formula	system	functional	remark	Al 2p core-level binding energy referenced to E_F and calibrated against one experimental peak [eV]
amorphous HfO2 between Ti3AlC(001) electrodes	Al atom (bonded to 12 Ti at 2.84 to 3.14 Å; 4.1 Å into the electrode from the electrode's outer plane) in a stack	r²SCAN ΔSCF	atoms' shifts narrowly missed their lab check; one small model of the interface; the stack's own moments are left out	72.15
sandwich of non-crystalline Al2O3 between tungsten (110) slabs enriched in oxygen by 6.2 atoms per nm²	Al atom (bonded to 4 O at 1.75 to 1.78 Å; 3.0 Å into the amorphous Al2O3 from the electrode's outer plane) in a stack	LAK ΔSCF on r²SCAN geometries	atoms' shifts narrowly missed their lab check; one small model of the interface; the stack has a lower, rebuilt form; the oxide's binding energies are probably too high	75.49
amorphous Al2O3 between TiN(001) electrodes with 5.2 more O per nm²	Al atom (bonded to 1 H at 1.68 Å and 3 O at 1.74 to 1.80 Å; bonded to the added H; 2.8 Å into the amorphous Al2O3 from the electrode's outer plane) at H on O's site (1.8 Å into the amorphous Al2O3 from the electrode's outer plane) in a stack	r²SCAN ΔSCF	atoms' shifts narrowly missed their lab check; one small model of the interface; the stack has a lower, rebuilt form; the oxide's binding energies are probably too high	74.31